Simulation summary

* La2YAl3O9 in P-3m1: r²SCAN+rVV10 harmonic mean of the directional hole effective masses 0.853 m_0
* alpha-AlH3, -2% axial strain in the [0001] direction: r²SCAN (remark: doubtful) harmonic mean of the directional hole effective masses 1.512 m_0
* ZrTi2GeO8 in P2: PBE (remark: doubtful) harmonic mean of the directional hole effective masses 3.800 m_0
* PbZrO3 in Pm-3m, under 5 GPa pressure: LDA (VWN) harmonic mean of the directional hole effective masses 0.433 m_0
* sinoite (Si2N2O), +1% axial strain in the [001] direction: PBEsol harmonic mean of the directional hole effective masses 2.298 m_0, E_strained − E_unstrained 1.033 meV per atom, tension-positive uniaxial stress 2.984 GPa
* calcite-type MnCO3, -0.5% equibiaxial strain in (10-10): PBE (remark: doubtful) harmonic mean of the directional hole effective masses 3.504 m_0
* Ca3PCl3 perovskite, with the lattice vectors of Ca3AsCl3: AM05 harmonic mean of the directional hole effective masses 0.437 m_0
* ScAlN2 in R-3m, +2% axial strain in the [11-20] direction: rSCAN harmonic mean of the directional hole effective masses 0.476 m_0, E_strained − E_unstrained 4.608 meV per atom, tension-positive uniaxial stress 7.622 GPa